Calculated properties

We ran ensemble Monte Carlo (on r2SCAN's valleys corrected by HSE06) on PbGe5O12 in P-31m (bands: hse06, direction: fastest, kelvin: 300, field: 300, length: 50) and found that its maximum of the electron velocity–field curve is 2.50 10⁷ cm/s, its field required for 90% of maximum electron velocity is 200 kV/cm, its electron drift velocity at 300 kV/cm is 2.48 10⁷ cm/s, its average electron energy at 300 kV/cm is 0.245 eV, its average electron velocity over the first 50 nm at 300 kV/cm is 2.49 10⁷ cm/s and its longitudinal electron mobility (∥ E, Monte Carlo) is 480 cm²/Vs.